DFT results

- zinc blende GaP, titanium at the gallium position, charge 0, spin 1/2, about D2 symmetry, nucleus: P with 4 Ga at 2.36 Å, 5.96 Å from the atom with the most spin, mean of 4 alike: PBEsol on HSE06 geometries (remark: another electronic state than HSE06's; the isotropic part lacks core polarization; in a test radical the isotropic part was over 25% off the all-electron value) isotropic component of the phosphorus-31 hyperfine tensor 5.44 MHz, ³¹P anisotropic hyperfine coupling constant b (A∥ = a + 2b) 0.45 MHz